[optB88-vdW] ordered Pd4Te0.5S0.5 (P-4, tetragonal) (remark: doubtful: it includes the strain energy of another functional's geometry): E_mix (ref. Pd4S and Pd4Te, both P-421c) = 2.549 meV/atom